{"compound": "pre-reaction complex of the gas-phase oxidative addition Mo(CO)₅ + HCl → MoHCl(CO)₅", "system": "in the singlet electronic state", "method": "PBE0-D3(BJ)//ωB97X-D3(BJ)", "remark": "not checked against measurements", "enthalpy at 298 K with respect to the infinitely separated reactants [kJ mol⁻¹]": -54.3}
{"compound": "an intermediate of the gas-phase ligand exchange CuCl + AlH3 → CuH + AlH2Cl", "system": "singlet, with both the old and the new bonds, off the path", "method": "ωB97M-V//ωB97X-D3(BJ)", "remark": "not checked against measurements", "enthalpy at 298 K with respect to the infinitely separated reactants [kJ mol⁻¹]": -179.8}
{"compound": "product complex of the gas-phase reaction Hf(CH3O)(MeCp)2(CH3) + cyclo[NHSiH2NHSiH2] → Hf(cyclo[NSiH2NHSiH2])(MeCp)2(CH3) + CH3OH", "system": "singlet; second reactant: a molecular model of a silazane ring of two Si; surface modeled: silicon nitride", "method": "ωB97M-V//ωB97X-D3(BJ)", "remark": "not checked against measurements; a structure keeps a stray imaginary mode", "enthalpy at 298 K with respect to the infinitely separated reactants [kJ mol⁻¹]": -0.1}
{"compound": "reactant complex (RC) of the protolysis CuCl(g) + CH₃OH(g) → Cu(CH₃O)(g) + HCl(g)", "system": "in the singlet electronic state", "method": "ωB97M-V//ωB97X-D3(BJ)", "remark": "not checked against measurements", "enthalpy at 298 K with respect to the infinitely separated reactants [kJ mol⁻¹]": -114.4}
{"compound": "product complex of the gas-phase oxygen transfer Ru(PhEt) + N2O → RuO(PhEt) + N2", "system": "triplet; PhEt: ethylbenzene", "method": "ωB97M-V//ωB97X-D3(BJ) (ωB97X-V for some structures)", "remark": "not checked against measurements", "enthalpy at 298 K with respect to the infinitely separated reactants [kJ mol⁻¹]": -296.0}
{"compound": "exit-channel complex of the gas-phase HfCl₄ + Zn(C₂H₅)₂ → Hf(C₂H₅)Cl₃ + Zn(C₂H₅)Cl ligand exchange", "system": "in the singlet electronic state", "method": "PW6B95-D3(BJ)//ωB97X-D3(BJ)", "remark": "not checked against measurements", "enthalpy at 298 K with respect to the infinitely separated reactants [kJ mol⁻¹]": -49.6}
{"compound": "an intermediate of the gas-phase ligand exchange SnCl2 + BH3 → SnHCl + BH2Cl", "system": "singlet, with both the old and the new bonds", "method": "ωB97M-V//ωB97X-D3(BJ)", "remark": "not checked against measurements", "enthalpy at 298 K with respect to the infinitely separated reactants [kJ mol⁻¹]": -74.5}
{"compound": "product complex of the gas-phase oxygen transfer RuOF4 + CO → RuF4 + CO2", "system": "in the singlet electronic state", "method": "r2SCAN-D4//ωB97X-D3(BJ)", "remark": "not checked against measurements", "enthalpy at 298 K with respect to the infinitely separated reactants [kJ mol⁻¹]": -139.8}
{"compound": "reactant complex of the gas-phase reaction Ru(tmm)(CO)2 + SiH(OSiH3)3 → RuH(Si(OSiH3)3)(tmm)(CO)2", "system": "singlet; second reactant: a molecular model of a hydride; surface modeled: silica; tmm: trimethylenemethane", "method": "r2SCAN-D4//ωB97X-D3(BJ)", "remark": "not checked against measurements", "enthalpy at 298 K with respect to the infinitely separated reactants [kJ mol⁻¹]": -122.5}
{"compound": "gas-phase pre-insertion complex of MoOCl₄ and SiF₂ leading to MoO(SiClF₂)Cl₃", "system": "in the singlet electronic state", "method": "PBE0-D3(BJ)//ωB97X-D3(BJ)", "remark": "not checked against measurements", "enthalpy at 298 K with respect to the infinitely separated reactants [kJ mol⁻¹]": -30.0}
{"compound": "the reactant complex of the gas-phase reaction HfCpCl3 + Si(OH)2(OSiH3)2 → Hf(OSi(OH)(OSiH3)2)CpCl2 + HCl", "system": "singlet; second reactant: a molecular model of a geminal silanol; surface modeled: silica", "method": "PW6B95-D3(BJ)//ωB97X-D3(BJ)", "remark": "not checked against measurements", "enthalpy at 298 K with respect to the infinitely separated reactants [kJ mol⁻¹]": -69.0}
{"compound": "reactant complex (RC) of the protolysis SiH₂Cl₂(g) + HN(CH₃)₂(g) → SiH₂ClN(CH₃)₂(g) + HCl(g)", "system": "in the singlet electronic state", "method": "PBE0-D3(BJ)//ωB97X-D3(BJ)", "remark": "not checked against measurements", "enthalpy at 298 K with respect to the infinitely separated reactants [kJ mol⁻¹]": -39.3}
{"compound": "exit-channel complex of the gas-phase In(CH₃)₃ + SiCl₄ → In(CH₃)₂Cl + SiCl₃CH₃ ligand exchange", "system": "in the singlet electronic state", "method": "r2SCAN-D4//ωB97X-D3(BJ)", "remark": "not checked against measurements", "enthalpy at 298 K with respect to the infinitely separated reactants [kJ mol⁻¹]": -124.0}
{"compound": "the reactant complex of the gas-phase abstraction Pt(MeCp)(CH3)3 + H → Pt(MeCp)(CH2)(CH3)2 + H2", "system": "doublet", "method": "PBE0-D3(BJ)//ωB97X-D3(BJ)", "remark": "not checked against measurements", "enthalpy at 298 K with respect to the infinitely separated reactants [kJ mol⁻¹]": -1.3}
{"compound": "intermediate formed en route to MoH(BH₂O)F₄ in the gas-phase addition reaction between MoOF₄ and BH₃", "system": "2S+1 = 1, both reactant-side and product-side bonds present", "method": "PW6B95-D3(BJ)//ωB97X-D3(BJ)", "remark": "not checked against measurements", "enthalpy at 298 K with respect to the infinitely separated reactants [kJ mol⁻¹]": -28.7}
{"compound": "the product complex of the gas-phase protolysis ScCp3 + HI → ScCp2I + CpH", "system": "singlet", "method": "PW6B95-D3(BJ)//ωB97X-D3(BJ)", "remark": "not checked against measurements", "enthalpy at 298 K with respect to the infinitely separated reactants [kJ mol⁻¹]": -132.3}
{"compound": "intermediate of the gas-phase ligand exchange ScCp2Cl + BH3 → ScHCp2 + BH2Cl", "system": "2S+1 = 1, both reactant-side and product-side bonds present", "method": "PBE0-D3(BJ)//ωB97X-D3(BJ)", "remark": "not checked against measurements", "enthalpy at 298 K with respect to the infinitely separated reactants [kJ mol⁻¹]": -120.6}
{"compound": "reactant complex of the gas-phase oxidative addition Ru(Me-amd)2(CO) + NH3 → RuH(Me-amd)2(NH2)(CO)", "system": "singlet; Me-amd: N,N'-dimethylacetamidinate", "method": "ωB97M-V//ωB97X-D3(BJ)", "remark": "not checked against measurements", "enthalpy at 298 K with respect to the infinitely separated reactants [kJ mol⁻¹]": -105.6}
{"compound": "intermediate in the gas-phase ligand metathesis WF₆ + AlH(CH₃)₂ → WHF₅ + Al(CH₃)₂F", "system": "2S+1 = 1, both reactant-side and product-side bonds present", "method": "r2SCAN-D4//ωB97X-D3(BJ)", "remark": "not checked against measurements", "enthalpy at 298 K with respect to the infinitely separated reactants [kJ mol⁻¹]": -93.0}
{"compound": "intermediate of the gas-phase ligand exchange Ru(EtCp)2 + AlH3 → RuH(EtCp) + AlH2(EtCp)", "system": "2S+1 = 1, both reactant-side and product-side bonds present", "method": "PBE0-D3(BJ)//ωB97X-D3(BJ)", "remark": "not checked against measurements", "enthalpy at 298 K with respect to the infinitely separated reactants [kJ mol⁻¹]": -35.7}
{"compound": "the reactant complex of the gas-phase ligand exchange SiH2Cl2 + AlI3 → SiHCl2I + AlHI2", "system": "singlet", "method": "PW6B95-D3(BJ)//ωB97X-D3(BJ)", "remark": "not checked against measurements", "enthalpy at 298 K with respect to the infinitely separated reactants [kJ mol⁻¹]": -38.5}
{"compound": "the reactant complex of the gas-phase ligand exchange Al(CH3CH(CH3)O)(CH3)2 + BH3 → AlH(CH3)2 + BH2OCH(CH3)2", "system": "singlet", "method": "PBE0-D3(BJ)//ωB97X-D3(BJ)", "remark": "not checked against measurements", "enthalpy at 298 K with respect to the infinitely separated reactants [kJ mol⁻¹]": -141.7}
{"compound": "oxidative-addition intermediate for RhCl(CO)(g) + SiH₂Cl₂(g) → RhH(SiHCl₂)Cl(CO)(g)", "system": "multiplicity = 3, bonds present: both old and new", "method": "PBE0-D3(BJ)//ωB97X-D3(BJ)", "remark": "not checked against measurements", "enthalpy at 298 K with respect to the infinitely separated reactants [kJ mol⁻¹]": -49.6}
{"compound": "the reactant complex of the gas-phase protolysis GaF3 + HI → GaF2I + HF", "system": "singlet", "method": "ωB97M-V//ωB97X-D3(BJ)", "remark": "not checked against measurements", "enthalpy at 298 K with respect to the infinitely separated reactants [kJ mol⁻¹]": -43.8}